At the PET-MAD-S 1.6 (machine-learned potential) level, Pb4SrTe5 (R-3m) shows an elastic constant C44 of 34.99 GPa, a Poisson's ratio (Hill average) of 0.270, a longitudinal speed of sound in a polycrystal of 3.020 km/s, a transverse speed of sound in a polycrystal of 1.696 km/s and an elastic Debye temperature of 170.9 K.

At the SevenNet-0 (machine-learned potential) level, Ru4Zn3Sn (I4/mmm) shows an elastic constant C44 of 42.08 GPa, a Poisson's ratio (Hill average) of 0.404, a longitudinal speed of sound in a polycrystal of 4.706 km/s, a transverse speed of sound in a polycrystal of 1.889 km/s and an elastic Debye temperature of 260.0 K.

At the PET-MAD-S 1.6 (machine-learned potential) level, RbNaGeF6 (P312) shows an elastic constant C44 of 14.17 GPa, a Poisson's ratio (Hill average) of 0.314, a longitudinal speed of sound in a polycrystal of 3.616 km/s, a transverse speed of sound in a polycrystal of 1.885 km/s and an elastic Debye temperature of 242.7 K.

At the EAM (force field) level, MgTa3Fe8 (R3m) shows an elastic constant C44 of 85.47 GPa, a Poisson's ratio (Hill average) of 0.305, a longitudinal speed of sound in a polycrystal of 5.539 km/s, a transverse speed of sound in a polycrystal of 2.932 km/s and an elastic Debye temperature of 410.3 K.

According to SevenNet-0 (machine-learned potential), Sr2ZrO2Se2 (I4/mmm) has an elastic constant C44 of 15.40 GPa, a Poisson's ratio (Hill average) of 0.288, a longitudinal speed of sound in a polycrystal of 4.603 km/s, a transverse speed of sound in a polycrystal of 2.511 km/s and an elastic Debye temperature of 302.7 K.

According to MACE-MPA-0 (machine-learned potential), Nb3Cr2Mo4 (P-3m1) has an elastic constant C44 of 110.8 GPa, a Poisson's ratio (Hill average) of 0.376, a longitudinal speed of sound in a polycrystal of 6.323 km/s, a transverse speed of sound in a polycrystal of 2.821 km/s and an elastic Debye temperature of 378.9 K.

At the PET-OMat-S (machine-learned potential) level, MoFeIrPb (R3m) shows an elastic constant C44 of 44.90 GPa, a highest zone-centre vibration of the computed cell of 190.1 cm⁻¹, a Poisson's ratio (Hill average) of 0.362, a longitudinal speed of sound in a polycrystal of 4.168 km/s, a transverse speed of sound in a polycrystal of 1.938 km/s and an elastic Debye temperature of 255.3 K.

At the PET-OMat-S (machine-learned potential) level, Sr2Pd3ZnGa4 (P-4m2) (in the Sr2Au3ZnGa4 lattice) shows an elastic constant C44 of 4.96 GPa, a Poisson's ratio (Hill average) of 0.414, a longitudinal speed of sound in a polycrystal of 3.167 km/s, a transverse speed of sound in a polycrystal of 1.216 km/s and an elastic Debye temperature of 146.7 K.

According to DFT (r2SCAN), ordered MnSe0.5Te0.5 (P3m1) (in the Cd2SeTe lattice) has an elastic constant C44 of 13.52 GPa, a largest spin moment on one atom of 4.677 μB, a Poisson's ratio (Hill average) of 0.289, a longitudinal speed of sound in a polycrystal of 3.522 km/s, a transverse speed of sound in a polycrystal of 1.918 km/s and an elastic Debye temperature of 200.7 K.

At the PET-OMat-S (machine-learned potential) level, TiNi6Si (P4/mmm) shows an elastic constant C44 of 126.6 GPa, a Poisson's ratio (Hill average) of 0.298, a longitudinal speed of sound in a polycrystal of 6.449 km/s, a transverse speed of sound in a polycrystal of 3.462 km/s and an elastic Debye temperature of 514.6 K.

According to SevenNet-0 (machine-learned potential), AlSc7N8 (R-3m) has an elastic constant C44 of 100.8 GPa, a Poisson's ratio (Hill average) of 0.276, a longitudinal speed of sound in a polycrystal of 8.789 km/s, a transverse speed of sound in a polycrystal of 4.887 km/s and an elastic Debye temperature of 727.5 K.

According to SevenNet-0 (machine-learned potential), In2Rh (I4/mcm) has an elastic constant C44 of 17.91 GPa, a highest zone-centre vibration of the computed cell of 205.5 cm⁻¹, a Poisson's ratio (Hill average) of 0.385, a longitudinal speed of sound in a polycrystal of 3.839 km/s, a transverse speed of sound in a polycrystal of 1.659 km/s and an elastic Debye temperature of 203.0 K.

At the MACE-MPA-0 (machine-learned potential) level, Cd7SSe4Te2 (R-3m) shows an elastic constant C44 of 23.68 GPa, a Poisson's ratio (Hill average) of 0.318, a longitudinal speed of sound in a polycrystal of 3.452 km/s, a transverse speed of sound in a polycrystal of 1.784 km/s and an elastic Debye temperature of 204.2 K.

According to MACE-MPA-0 (machine-learned potential), RbCoO6I (P312) has an elastic constant C44 of 10.17 GPa, a Poisson's ratio (Hill average) of 0.280, a longitudinal speed of sound in a polycrystal of 3.954 km/s, a transverse speed of sound in a polycrystal of 2.186 km/s and an elastic Debye temperature of 290.7 K.

At the MACE-MPA-0 (machine-learned potential) level, CeNiSi (I41md) shows an elastic constant C44 of 17.29 GPa, a Poisson's ratio (Hill average) of 0.389, a longitudinal speed of sound in a polycrystal of 4.435 km/s, a transverse speed of sound in a polycrystal of 1.891 km/s and an elastic Debye temperature of 238.3 K.

At the SevenNet-0 (machine-learned potential) level, Mg2In3GaO8 (R-3m) shows an elastic constant C44 of 48.13 GPa, a Poisson's ratio (Hill average) of 0.326, a longitudinal speed of sound in a polycrystal of 6.120 km/s, a transverse speed of sound in a polycrystal of 3.111 km/s and an elastic Debye temperature of 444.7 K.

According to SevenNet-0 (machine-learned potential), Ti3Co3GeSi2 (P-6) has an elastic constant C44 of 66.69 GPa, a Poisson's ratio (Hill average) of 0.361, a longitudinal speed of sound in a polycrystal of 6.127 km/s, a transverse speed of sound in a polycrystal of 2.860 km/s and an elastic Debye temperature of 405.4 K.

At the PET-OMat-S (machine-learned potential) level, CoPtNi2Si4 (I4mm) shows an elastic constant C44 of 37.06 GPa, a Poisson's ratio (Hill average) of 0.350, a longitudinal speed of sound in a polycrystal of 5.236 km/s, a transverse speed of sound in a polycrystal of 2.517 km/s and an elastic Debye temperature of 364.3 K.

At the PET-OMAD-S (machine-learned potential) level, CdMg2S2Se (R3m) shows an elastic constant C44 of 14.43 GPa, a Poisson's ratio (Hill average) of 0.364, a longitudinal speed of sound in a polycrystal of 4.646 km/s, a transverse speed of sound in a polycrystal of 2.149 km/s and an elastic Debye temperature of 248.5 K.

At the PET-OMat-S (machine-learned potential) level, Hf2Co2Cu (P4/mbm) shows an elastic constant C44 of 63.95 GPa, a Poisson's ratio (Hill average) of 0.366, a longitudinal speed of sound in a polycrystal of 4.190 km/s, a transverse speed of sound in a polycrystal of 1.927 km/s and an elastic Debye temperature of 260.9 K.

According to PET-MAD-S 1.6 (machine-learned potential), ZnAt2 (I-42d) (remark: doubtful: it relaxed to a cell whose proportions differ from the given one's by over 8%) has an elastic constant C44 of 10.88 GPa, a Poisson's ratio (Hill average) of 0.276, a longitudinal speed of sound in a polycrystal of 1.790 km/s, a transverse speed of sound in a polycrystal of 0.996 km/s and an elastic Debye temperature of 96.93 K.

At the PET-OMat-S (machine-learned potential) level, CoCu (P-3m1) shows an elastic constant C44 of 54.87 GPa, a Poisson's ratio (Hill average) of 0.318, a longitudinal speed of sound in a polycrystal of 5.337 km/s, a transverse speed of sound in a polycrystal of 2.759 km/s and an elastic Debye temperature of 409.6 K.

At the DFT (PBEsol) level, CuIn3As2S2 (P-4m2) shows an elastic constant C44 of 32.25 GPa, a Poisson's ratio (Hill average) of 0.331, a longitudinal speed of sound in a polycrystal of 4.288 km/s, a transverse speed of sound in a polycrystal of 2.157 km/s and an elastic Debye temperature of 248.7 K.

According to MACE-MPA-0 (machine-learned potential), GeTe3 (P4/mmm) has an elastic constant C44 of 8.80 GPa, a Poisson's ratio (Hill average) of 0.315, a longitudinal speed of sound in a polycrystal of 3.326 km/s, a transverse speed of sound in a polycrystal of 1.727 km/s and an elastic Debye temperature of 185.0 K.